Calculated properties

crystal & theory & shortest adsorbate-to-substrate C–Rh bond distance [Å] & longest C-C bond length in the adsorbate [Å] \\
\hline
cyclo-C(CHCH$_3$)CHCHCHCH adsorption structure on Rh(211) & rev-vdW-DF2 & 2.10 & 1.51 \\